CCSD(T)//PBE0-D3(BJ) predicts that the gas-phase reaction GeMe(OH)3 → GeMe(OH)2 + OH (remark: not checked against measurements) has a BDE at 298 K of 453.5 kJ/mol.

CCSD(T)//PBE0-D3(BJ) gives the gas-phase reaction Zr(iPr)(OMe)3 → Zr(OMe)3 + iPr (remark: not checked against measurements) a BDE at 298 K of 262.1 kJ/mol.

CCSD(T)//PBE0-D3(BJ) predicts that the gas-phase reaction HfHCl3 → HfCl3 + H (remark: not checked against measurements) has a BDE at 298 K of 318.7 kJ/mol.

CCSD(T)//PBE0-D3(BJ) gives the gas-phase reaction AlMe2(NMe2) → AlMe(NMe2) + Me (remark: not checked against measurements) a BDE at 298 K of 347.3 kJ/mol.

PBE0-D3(BJ) predicts that the gas-phase reaction AsMe2(OiPr) → AsMe2 + OiPr (remark: not checked against measurements) has a BDE at 298 K of 290.1 kJ/mol and a reaction entropy ΔS$_{r}$ (298 K, 1 bar) of 181 J/(mol K).

ωB97M(2)//PBE0-D3(BJ) predicts that the gas-phase reaction GeMe3(CH2tBu) → GeMe3 + CH2tBu has a BDE at 298 K of 330.3 kJ/mol.

PBE0-D3(BJ) predicts that the gas-phase reaction TaF3(OH)2 → TaF2(OH)2 + F has a BDE at 298 K of 572.0 kJ/mol and a reaction entropy ΔS$_{r}$ (298 K, 1 bar) of 141 J/(mol K).

CCSD(T)//PBE0-D3(BJ) predicts that the gas-phase reaction TiCl4(NH3) → TiCl4 + NH3 (remark: not checked against measurements) has a BDE at 298 K of 65.6 kJ/mol.

ωB97M-V//PBE0-D3(BJ) predicts that the gas-phase reaction Al(Me-amd)3 → Al(Me-amd)2 + Me-amd (Me-amd: N,N'-dimethylacetamidinato) (remark: not checked against measurements) has a BDE at 298 K of 473.9 kJ/mol, a reaction free energy at 298 K and 1 bar of 416 kJ/mol, a reaction free energy at 500 K and 1 bar of 373 kJ/mol and a reaction free energy at 700 K and 1 bar of 329 kJ/mol.

r2SCAN-D4//PBE0-D3(BJ) gives the gas-phase reaction Ge(iPr)4 → Ge(iPr)3 + iPr a BDE at 298 K of 263.4 kJ/mol.

ωB97M-V//PBE0-D3(BJ) predicts that the gas-phase reaction LaCl2(NHtBu) → LaCl2 + NHtBu (remark: not checked against measurements) has a BDE at 298 K of 402.8 kJ/mol, a reaction free energy at 298 K and 1 bar of 352 kJ/mol, a reaction free energy at 500 K and 1 bar of 314 kJ/mol and a reaction free energy at 700 K and 1 bar of 275 kJ/mol.

CCSD(T)//PBE0-D3(BJ) predicts that the gas-phase reaction TiF4(OMe2) → TiF4 + Me2O (remark: not checked against measurements) has a BDE at 298 K of 71.0 kJ/mol.

CCSD(T)//PBE0-D3(BJ) gives the gas-phase reaction GaMe2(OEt) → GaMe2 + OEt (remark: not checked against measurements) a BDE at 298 K of 410.8 kJ/mol.

ωB97M-V//PBE0-D3(BJ) predicts that the gas-phase reaction Zn(NEt2)2 → Zn(NEt2) + NEt2 (remark: not checked against measurements) has a BDE at 298 K of 305.0 kJ/mol, a reaction free energy at 298 K and 1 bar of 245 kJ/mol, a reaction free energy at 500 K and 1 bar of 202 kJ/mol and a reaction free energy at 700 K and 1 bar of 159 kJ/mol.

PBE0-D3(BJ) gives the gas-phase reaction InCpMe2 → InMe2 + Cp (remark: not checked against measurements) a BDE at 298 K of 249.9 kJ/mol and a reaction entropy ΔS$_{r}$ (298 K, 1 bar) of 193 J/(mol K).

ωB97M(2)//PBE0-D3(BJ) gives the gas-phase reaction Ir(iPr-amd)(CO)2 → Ir(iPr-amd)(CO) + CO (iPr-amd: N,N'-diisopropylacetamidinato) (remark: not checked against measurements) a BDE at 298 K of 283.6 kJ/mol.

PBE0-D3(BJ) gives the gas-phase reaction SnCl4(SMe2) → SnCl4 + Me2S (remark: not checked against measurements) a BDE at 298 K of 52.8 kJ/mol and a reaction entropy ΔS$_{r}$ (298 K, 1 bar) of 151 J/(mol K).

PBE0-D3(BJ) predicts that the gas-phase reaction GeMe3(NHEt) → GeMe3 + NHEt (remark: not checked against measurements) has a BDE at 298 K of 326.9 kJ/mol and a reaction entropy ΔS$_{r}$ (298 K, 1 bar) of 175 J/(mol K).

ωB97M(2)//PBE0-D3(BJ) gives the gas-phase reaction WMe6 → WMe5 + Me a BDE at 298 K of 165.0 kJ/mol.

ωB97M-V//PBE0-D3(BJ) predicts that the gas-phase reaction MoCl5(NHMe2) → MoCl5 + HNMe2 (remark: this method missed its lab check) has a BDE at 298 K of 115.2 kJ/mol, a reaction free energy at 298 K and 1 bar of 63 kJ/mol, a reaction free energy at 500 K and 1 bar of 27 kJ/mol and a reaction free energy at 700 K and 1 bar of -8 kJ/mol.

PBE0-D3(BJ) predicts that the gas-phase reaction ZnMe(NEtMe) → Zn(NEtMe) + Me (remark: the same calculation in ωB97M-V missed its lab check) has a BDE at 298 K of 307.8 kJ/mol and a reaction entropy ΔS$_{r}$ (298 K, 1 bar) of 151 J/(mol K).

r2SCAN-D4//PBE0-D3(BJ) gives the gas-phase reaction SnF2Cl2 → SnF2Cl + Cl a BDE at 298 K of 343.0 kJ/mol.

PBE0-D3(BJ) predicts that the gas-phase reaction BH2(NEtMe) → BH2 + NEtMe (remark: not checked against measurements) has a BDE at 298 K of 538.0 kJ/mol and a reaction entropy ΔS$_{r}$ (298 K, 1 bar) of 177 J/(mol K).

r2SCAN-D4//PBE0-D3(BJ) gives the gas-phase reaction TaCl4(NH2) → TaCl3(NH2) + Cl a BDE at 298 K of 393.4 kJ/mol.